Calculated properties

With HSE06, we obtain for YSc4InN6 (P2/m) a calculated electronic band gap of 1.56 eV.